First-principles data

Formula & Case & Theory & Remark & Result \\
\hline
Mo substituting for Si at the (101) twin boundary in MnP-type NiSi & 1.98 solute atoms per nm² & LAK + Landauer transport & the same calculation in r2SCAN missed its lab check on pure metals' clean boundaries; a lower structure may exist; may not be converged & impurity-induced excess boundary resistance (resistance × area) 0.91 fΩ m²; specific resistance 2.66 fΩ m²; average electron reflection coefficient 62.2 %; G/A (Landauer) 0.2338 ×10¹⁵ S/m² \\
Si solute at the Σ19(331)[1-10] STGB in fcc Cu & substituting for Cu, 3.59 solute atoms per nm² & LAK + Landauer transport & the same calculation in r2SCAN missed its lab check on pure metals' clean boundaries; may not be converged & impurity-induced excess boundary resistance (resistance × area) 0.124 fΩ m²; specific resistance 0.387 fΩ m²; average electron reflection coefficient 30.9 %; G/A (Landauer) 0.7981 ×10¹⁵ S/m² \\
Si at the Σ9 (114)[1-10] symmetric tilt grain boundary in bcc W & substituting for W, 1.17 solute atoms per nm² & PBEsol with spin–orbit coupling + Landauer transport & the same calculation in r2SCAN missed its lab check on pure metals' clean boundaries; may not be converged & impurity-induced excess boundary resistance (resistance × area) -0.050 fΩ m²; specific resistance 1.55 fΩ m²; average electron reflection coefficient 55.6 %; G/A (Landauer) 0.3588 ×10¹⁵ S/m² \\
Ni guest atoms at the symmetric (11-21)[1-100] tilt boundary of hcp Ru & substituting for Ru, 2.39 solute atoms per nm² & PBEsol + Landauer transport & the same calculation in r2SCAN missed its lab check on pure metals' clean boundaries; may not be converged & impurity-induced excess boundary resistance (resistance × area) 0.062 fΩ m²; specific resistance 0.459 fΩ m²; average electron reflection coefficient 41.8 %; G/A (Landauer) 0.9091 ×10¹⁵ S/m² \\
Ti substituting for Al at the Σ5 (310)[001] symmetric tilt grain boundary in θ-CuAl2 & 1.1 solute atoms per nm² & r2SCAN + Landauer transport & this method missed its lab check on pure metals' clean boundaries; may include another fault beside the boundary; may not be converged & impurity-induced excess boundary resistance (resistance × area) 0.143 fΩ m²; specific resistance 0.645 fΩ m²; average electron reflection coefficient 37.4 %; G/A (Landauer) 0.5798 ×10¹⁵ S/m² \\
interstitial O at the asymmetric 52.2° grain boundary (3 -4 0)/(2 -11 10) (Σ75) in fcc Ir & site ranked 94 of 132 from the most stable by a learned potential, 0.9 solute atoms per nm² & r2SCAN + Landauer transport & this method missed its lab check on pure metals' clean boundaries; the solute changed the boundary's structure & impurity-induced excess boundary resistance (resistance × area) 0.055 fΩ m²; specific resistance 0.642 fΩ m²; average reflection probability R for electrons incident from the (3 -4 0) grain 56.9 %; average reflection probability R for electrons incident from the (2 -11 10) grain 56.2 %; G/A (Landauer) 0.8801 ×10¹⁵ S/m² \\